Simulation summary

Sc5O2 (510) surface in C2/c by DFT (r2SCAN) -> surface formation energy 1.16 J/m2
Ni2VAl in Fm-3m, (111) surface, no spin by DFT (PBEsol) -> surface formation energy 2.36 J/m2